Computed values

compound	space group	system	theory	remark	result
TiSiC2	P-4m2	uniaxially strained by +1.6% along [100]	PBEsol	without LO-TO splitting	maximum zone-center phonon frequency (no LO-TO splitting) 750 cm^-1
AgBaIrH6	F-43m	on the lattice of NaBaIrH6	DD-RSH-CAM	-	calculated electronic band gap 5.53 eV
ordered Sc0.4In0.2Al0.4N	C2/m	-1% (001) biaxial strain	PBEsol	-	lowest Γ-point phonon frequency excluding acoustic modes (imaginary reported as negative) 167.1 cm^-1; mean clamped-ion dielectric constant 7.829; zero-frequency electronic refractive index (directional average) 2.798
BaSrAg2S2Se	Cm	P = 2 GPa	HSE12	-	calculated min. direct gap 2.311 eV
ordered LaSb0.5As0.5	R-3m	-	LDA	-	density of electronic states g(E) within roughly 0.2 eV on either side of the Fermi level 0.160 states/eV per atom; average Fermi velocity 4.627 10⁵ m/s
SrN6	Fddd	-	r²SCAN+rVV10	-	calculated min. direct gap 4.165 eV
Nd2AuZnSi2	P-6m2	P = 6 GPa	HSE06	doubtful: the run may have ended in a false, metastable or unconverged electronic or spin state	volume 21.2 Å^3/atom
Cd2AuZn3	R-3m	-	LAK	-	density of electronic states g(E) within roughly 0.2 eV on either side of the Fermi level 0.238 states/eV per atom